orthorhombic ordered NaBeAs0.25P0.75 (Imm2, #44) by DFT-r2SCAN (remark: without LO-TO splitting) => top optical phonon 666 cm⁻¹
triclinic In2AgCuS2Se2 (P1, #1) by DFT-PBEsol => volume 23.9 Å³ per atom
tetragonal ZrAgRb2OF5 (I4mm, #107) by r²SCAN+D3(BJ)-ATM (remark: without LO-TO splitting) => top optical phonon 799 cm⁻¹
orthorhombic Mo2Ti2CN (Imm2, #44) by DFT-r2SCAN => lattice constant a 4.196 Å, lattice constant b 4.238 Å, lattice constant c 8.416 Å, density 6.961 g/cm³, mean distance to the nearest neighbour 2.040 Å
KCaBN2 (I-4m2) by sX-LDA => calculated smallest direct gap 1.816 eV
orthorhombic In6AuPt2Pd3 (Immm, #71) by DFT-PBEsol => bulk modulus 137 GPa
tetragonal Al2CuAgSe4 (I-42m, #121) by DFT-r2SCAN => volume 23.0 Å³ per atom
Ti2NbIr (Ama2) by PET-OMAD-S (machine-learned potential) => shear modulus (Hill average) 62.19 GPa, Young's modulus (Hill average) 166.2 GPa, Poisson's ratio (Hill average) 0.336, longitudinal speed of sound in a polycrystal 5.002 km/s, transverse speed of sound in a polycrystal 2.485 km/s, elastic Debye temperature 331.6 K